First-principles data

CoU2O6 (P321), at 300 K; r2SCAN+U; frequency at 50% cumulative lattice thermal conductivity 43 cm-1; frequency at 90% cumulative lattice thermal conductivity 110 cm-1
La<sub>3</sub>SbN<sub>2</sub> (Pmmn, #59), n-type conduction; HSE06 + SOC; Seebeck coefficient at 300 K and a carrier concentration of 1e+18 cm⁻³ -364 μV K⁻¹; Seebeck coefficient at 300 K and a carrier concentration of 1e+19 cm⁻³ -180 μV K⁻¹; Seebeck coefficient at 300 K and a carrier concentration of 1e+20 cm⁻³ -52 μV K⁻¹
Bi<sub>2</sub>Sn<sub>2</sub>Te<sub>5</sub> (P-3m1, #164), at 300 K; r2SCAN+rVV10; median heat-carrier MFP 11 nm; median group velocity of heat-carrying phonons 1.1 km/s; τ<sub>median</sub> of heat-conducting phonons 7.4 ps
Na<sub>2</sub>TiOS<sub>2</sub> (P2<sub>1</sub>/c, #14), valence-band holes; HSE06 + SOC; Seebeck coefficient at 600 K and a carrier concentration of 1e+18 cm⁻³ 775 μV K⁻¹; Seebeck coefficient at 600 K and a carrier concentration of 1e+19 cm⁻³ 577 μV K⁻¹; Seebeck coefficient at 600 K and a carrier concentration of 1e+20 cm⁻³ 379 μV K⁻¹; Seebeck coefficient at 600 K and a carrier concentration of 1e+21 cm⁻³ 188 μV K⁻¹
MgAgAs-type ErNiSb; r2SCAN meta-GGA; maximum Pockels coefficient r<sub>max</sub> 2.56 pm/V; maximum electro-optic figure of merit n³r 173 pm/V; maximum electro-optic figure of merit n³r/ε (ε along the field) 8.83 pm/V; optical refractive index 4.074
CeHf7O16 (P1), at 300 K; r2SCAN meta-GGA; median heat-carrier MFP 54 nm; median group velocity of heat-carrying phonons 2.9 km/s; τ<sub>median</sub> of heat-conducting phonons 17 ps
Ba<sub>4</sub>MnSn<sub>3</sub>O<sub>12</sub> (Im-3m, #229), at 300 K; r2SCAN+U; κ<sub>L</sub> 6.1 W/mK; lattice thermal conductivity κ<sub>l</sub> in the absence of isotopic disorder 6.5 W/mK; lattice contribution to the thermal conductivity with 100 nm grains 4.3 W/mK; thermal diffusivity due to phonons 2.4 mm²/s; constant-volume volumetric heat capacity ρc_v 2.53 MJ/(m³ K); mode-heat-capacity-weighted average anharmonic linewidth as a percentage of frequency 2.1
BiCr<sub>3</sub>(BO<sub>3</sub>)<sub>4</sub> (R32, #155); r2SCAN+U; average second-order on-site IFC of Bi atoms 170 N/m; average second-order on-site IFC of Cr atoms 377 N/m; average second-order on-site IFC of B atoms 603 N/m; average second-order on-site IFC of O atoms 347 N/m
GaAl<sub>3</sub>O<sub>6</sub> (P-1, #2), n-type conduction; r2SCAN + SOC; Seebeck coefficient at 900 K and a carrier concentration of 1e+18 cm⁻³ -513 μV K⁻¹; Seebeck coefficient at 900 K and a carrier concentration of 1e+19 cm⁻³ -317 μV K⁻¹; Seebeck coefficient at 900 K and a carrier concentration of 1e+20 cm⁻³ -139 μV K⁻¹
Na<sub>2</sub>TiO<sub>3</sub> (C2/c, #15); r2SCAN meta-GGA; shortest Ti–O bond length 1.77 Å; shortest Na–O bond length 2.31 Å
magnesium hydroxyfluoride (Pnma, #62); r2SCAN meta-GGA; square root of the a-axis mean-square displacement of Mg at 298 K 0.075 Å; rms vibrational amplitude of Mg in the b direction at 298 K 0.073 Å; u<sub>rms</sub> of Mg along c at 298 K 0.088 Å; square root of the a-axis mean-square displacement of O at 298 K 0.084 Å; rms vibrational amplitude of O in the b direction at 298 K 0.082 Å; u<sub>rms</sub> of O along c at 298 K 0.083 Å
Ga<sub>3</sub>AsTeSe<sub>2</sub> (Cm, #8), valence-band holes; HSE06 + SOC; Seebeck coefficient at 600 K and a carrier concentration of 1e+18 cm⁻³ 543 μV K⁻¹; Seebeck coefficient at 600 K and a carrier concentration of 1e+19 cm⁻³ 348 μV K⁻¹; Seebeck coefficient at 600 K and a carrier concentration of 1e+20 cm⁻³ 170 μV K⁻¹; Seebeck coefficient at 600 K and a carrier concentration of 1e+21 cm⁻³ 49 μV K⁻¹